crystal & symmetry & case & functional & remark & result \\
\hline
MgAg2TeSe4 & Imma & +1% biaxial strain in the (010) plane & TM & doubtful: the k-mesh, or the interpolation on it, may be too coarse & near-Fermi-level density of states (DOS, window half-width ≈ 0.4 eV) 0.306 states/eV per atom \\
V6Pt7 & #166 & - & r2SCAN meta-GGA & doubtful & near-Fermi-level density of states (DOS, window half-width ≈ 0.4 eV) 0.905 states/eV per atom; degree of spin polarisation around E_F 15.65 %; largest atomic spin magnetic moment 2.495 μ_B \\